Calculated properties

Ca1 Sc2 Se4 (No. 166) by HSE06+D3 => net magnetization 0.00 μB/atom